Calculated properties

## ML PbI2 supported on Sb(0001)
r2SCAN+rVV10 with HSE06 band edges results
remark: this method failed a lab check: a barrier's change between two contacts, against spectra
p-SBH: 2.504 eV